First-principles data

AsB4N2P (space group No. 6) by GFN1-xTB (tight binding) => formation energy referenced to the R3m phases of B2NP and B2NAs 22.71 meV atom⁻¹